[DFT (LDA)] SnSb (P4/mmm): DOS near E_F (about ±0.2 eV) = 0.569 states/eV per atom
[DFT (LDA)] selenium (#55), (110) surface, 14.5 Å film (remark: doubtful): DOS near E_F (about ±0.2 eV) = 0.447 states/eV per atom
[DFT-PBEsol] C40 vanadium disilicide (#180), (0001) surface, 4.2 Å film: DOS near E_F (about ±0.2 eV) = 0.796 states/eV per atom
[DFT-PBE] MnP-type rhodium germanide: DOS near E_F (about ±0.2 eV) = 0.469 states/eV per atom